- Sn7C (Pm), strained +3.6% in shear between [001] and [010]: HSE06 calculated Eg 0.0 eV
- Al4MgAs4Se (R3m): B3PW91 calculated Eg 2.5 eV
- Ga2Al3CoSc3 (P-62m): r2SCAN+rVV10 calculated Eg 0.0 eV
- Zn4Cd2SeS5 (P1), uniaxial ε_[001] = +3%, ε⊥ = 0: DD-RSH-CAM calculated Eg 3.1 eV
- RuCa2 (Fm-3m): HSE06 calculated Eg 0.0 eV
- Bi2Li2O2SSe (P4mm): rev-vdW-DF2 calculated Eg 1.3 eV
- Ti2MoAlC2 (P3m1): HSE03 calculated Eg 0.0 eV
- Ba2Mg4Se5S (C2): evGW@r2SCAN calculated Eg 3.3 eV